r2SCAN meta-GGA gives GdYbO$_2$F (P$\bar{3}$m1) a volumetric mass density of 8.96 g/cm3, an E$_{compound}$ − E$_{competing}$ phases of 90 meV atom⁻¹ and a cohesive energy per atom of 6.17 eV per atom. r2SCAN meta-GGA gives ScIrH (P4/mmm) (element: H) an E$_{hull}$ after complete H extraction of -122 meV atom⁻¹.